First-principles data

Cd1 S3 Zn2 in I-4m2, +2.25% (001) biaxial strain, out-of-plane dimension fixed by GGA-PBEsol -> calculated smallest direct gap 1.441 eV
In3GaS4 in Pm by GGA-PBEsol -> longitudinal wave speed cL in a polycrystal 3.540 km/s, polycrystalline transverse sound velocity 2.092 km/s, θD from the mean sound velocity 245.4 K
Cd2HgS2Te in P3m1 by HSE -> single-crystal elastic constant C33 86.76 GPa, single-crystal elastic constant C44 14.00 GPa, ν (Hill average) 0.349, longitudinal wave speed cL in a polycrystal 3.489 km/s, polycrystalline transverse sound velocity 1.679 km/s, θD from the mean sound velocity 183.6 K
Al3 Cu2 Mg1 in P4/mmm by SCAN (remark: doubtful: it includes the strain energy of another functional's geometry) -> formation energy per atom -0.18 eV atom⁻¹
Mg1 P1 Sb1 Si1 in I212121 by GGA-PBEsol (remark: doubtful) -> mean electronic dielectric constant ε∞ 11.57, n_avg (long-wavelength limit, mean over directions) 3.402
Cd3ZnSTe3 in R3m by r²SCAN -> atomic volume 30.9 A^3/atom
Ge1 Si3 Sn2 in I-4m2 by HLE17 -> harmonic mean of the directional hole effective masses 0.086 m0
Rh9 Ta2 Zr1 in P-3m1, +2% strain along [11-20], no Poisson relaxation by GGA-PBEsol (remark: without LO-TO splitting) -> highest Γ-point phonon frequency 244 cm^-1